Simulation summary

At the rev-vdW-DF2 level, an ordered monolayer of the phosphonic acid C11H25O3P (R-PO(OH)2 → RPO3H* + ½ H2, R = undecyl) on bare Cu(100) (remark: this kind of calculation missed its lab check; at one density or more, a proton has passed between the heads, so the equation gives their average form) shows a grafting density σ with minimum energy per molecule (σ = 3.94, 4.51 or 5.26) of 4.51 molecules/nm².
According to r2SCAN+rVV10 on rev-vdW-DF2 geometries, an ordered monolayer of the carboxylic acid C19H38O2 (R-COOH → RCOO* + ½ H2, R = octadecyl) on bare W(110) substrate (remark: this kind of calculation missed its lab check; at one density or more, a carboxylate has bent over, and binds through its carbon too) has a grafting density σ with minimum energy per molecule (σ = 3.54, 4.04 or 4.72) of 3.54 molecules/nm².
According to optB88-vdW on rev-vdW-DF2 geometries, an ordered monolayer of the carboxylic acid C7H5F9O2 (R-COOH → RCOO* + H*, R = 1H,1H,2H,2H-perfluorohexyl, H* on a surface anion) on bare Cu2O(111) surface (remark: this kind of calculation missed its lab check; a non-stoichiometric surface may be more stable; at one density or more, protons moved, so the layer isn't quite the equation's product; at one density or more, includes a rearrangement of the surface) has a grafting density σ with minimum energy per molecule (σ = 1.61, 2.15 or 3.23) of 1.61 molecules/nm².
At the optB88-vdW on rev-vdW-DF2 geometries level, an ordered monolayer of the phosphonic acid C4H11O3P (R-PO(OH)2 → RPO3H* + H*, R = butyl, H* on a surface anion) on bare (-111)-oriented monoclinic HfO2 surface (remark: this kind of calculation missed its lab check; at one density or more, a proton has passed between the heads, so the equation gives their average form; at one density or more, protons moved, so the layer isn't quite the equation's product) shows a grafting density that minimizes the energy per molecule (candidates 2.29 and 4.58) of 2.29 molecules/nm².